Formula  Symmetry  Case  Theory  Result
Hf1 Mg3 Pd4(110)  P4/mmm, #123  9.2 Å film  PBEsol  D(E) averaged from about 0.2 eV below to about 0.2 eV above E$_F$ 0.501 states/eV per atom
C1 Mo2 Pt1  P$\bar{3}$m1, #164  B substitutional on C, 1 in 9  PBEsol  energy of substitution -0.1 eV